First-principles data

Q: What does PBEsol give for a (010)-oriented film of intermetallic TaRu (about 10 Å thick, with cobalt in place of the outermost ruthenium)?
A: The electronic density of states near the Fermi level (within about 0.2 eV) is 1.106 states/eV per atom, the spin polarisation in the vicinity of the Fermi level is 1.01 % and the largest local spin magnetic moment μ_spin is 0.732 μ_B.

Q: What does HSE06 give for tetragonal intermetallic Pd4Bi3 [I4/mmm, tetragonal]?
A: The calculated band gap is 0.00 eV.